Simulation summary

amorphous oxide of Ga and Zn in the atomic ratio 1:2, O atom (neighbours Ga at 1.86 Å (which has 4 O), Ga at 1.91 Å (3 O), Zn at 1.99 Å (4 O); 2.02 Å from the defect) at an O vacancy (charge 0; the missing O was bonded to 1 Ga and 3 Zn; nearest metals Ga at 1.4 Å, Zn at 2.0 Å, Zn at 2.4 Å, Zn at 2.5 Å and Ga at 3.4 Å), 1 eV smearing, energy calibration from the experimental ZnO peak position
functional: r2SCAN with half a core hole
remark: such values missed their lab check; a learned potential made the glass; includes a lasting rearrangement of the glass
O K-edge onset energy (σ = 0.25 Mb): 532.46 eV
spectral centroid Ec of the oxygen K-edge absorption in the range 528 to 548 eV: 538.75 eV
photon energy of the 1st of 4 absorption maxima at the oxygen K edge: 534.7 eV
O K-edge photoabsorption peak location (no. 2 of 4): 536.8 eV
O K-edge absorption peak energy (3rd of 4 peaks): 538.7 eV
O K-edge XAS peak position (4th of 4 peaks): 545.2 eV

surface step SiH4* + F* → SiH3* + HF* on an Rh(111) slab carrying 11.9 preadsorbed F atoms per nm², lateral cell area: 1.01 nm²
functional: RPBE//rev-vdW-DF2
remark: not checked against measurements; it may split as it lands; an adsorbed state may be short-lived
reaction energy E_rxn, non-interacting separate adsorbates: -1.77 eV

amorphous oxide of In and Ga in the atomic ratio 1:2, 13 O atoms (those within 4 Å of the defect) at an O vacancy holding one H (charge +1; as H on metal; the missing O was bonded to 1 In and 2 Ga; nearest metals Ga at 1.7 Å, In at 2.0 Å, Ga at 2.6 Å, Ga at 3.3 Å and In at 3.4 Å)
functional: DFT (r2SCAN)
remark: not checked against measurements; a learned potential made the glass; without the cell's charged background, about 0.2 eV higher per unit of positive charge
mean initial-state chemical shift in O 1s binding energy with respect to the same sites in the defect-free host: 0.12 eV

metathesis reaction MoO2(C2H5)Br + Zn(C2H5)2 → MoO2(C2H5)2 + Zn(C2H5)Br in the gas phase
functional: PBE0-D3(BJ) on a saddle from the learned potential OrbMol-v2
remark: not checked against measurements; DFT didn't confirm this saddle
electronic energy of the singlet transition state relative to the separated reactants: -27.5 kJ/mol

rutile germanium oxide, Cr_i migration, path: the lowest for long-range travel along one line, charge +3
functional: hybrid DFT (HSE06)
remark: not checked against measurements
migration barrier: 1.72 eV

gallium(III) arsenide (#216), F_i at the core of the undissociated screw dislocation, Burgers vector 1/2⟨110⟩, line along ⟨110⟩, core structure: glide set, reconstructed with a double period, one defect per 16.0 Å of line
functional: DFT (r2SCAN)
nearest-neighbor distance of F in bulk, q = -1: 2.30 angstrom
net charge on the fluorine atom from Löwdin population analysis, for the bulk defect with total charge -1: -0.52 e

product complex of the vapor-phase ligand redistribution InF3 + SiH(CH3)3 → InHF2 + SiF(CH3)3, spin singlet
functional: ωB97M-V//ωB97X-D3(BJ)
remark: not checked against measurements
ΔH_298 with respect to the isolated reactants: -211.6 kJ/mol

dissociation of adsorbed CH2CHCH into adsorbed C2H2 and CH2 on the Al-terminated NiAl(100) surface
functional: rev-vdW-DF2
remark: this method missed its lab check
activation energy (Ea) relative to the adsorbed reactant state: 1.24 eV